Computed values

Formula; Case; Functional; Remark; Desorption energy of the gaseous product [eV]
amorphous SiO2 slab with an areal density of 4.1 OH per nm²; etch step (*O)3Si(OH) + HF(g) + HF(g) → (*O)2SiF(OH) + *OH + HF(g) (HF breaking the Si-O back bond, with a second HF as the proton's relay), Si site with initial Si–O bond lengths of 1.59, 1.61, 1.64 and 1.65 Å, cell area 1.45 nm²; RPBE//r2SCAN+rVV10; "not checked against measurements; a better way to the gas may need less; one patch of a glass that a learned potential made; one site of one small amorphous model; the surface is metastable, as it has a lower form"; 0.08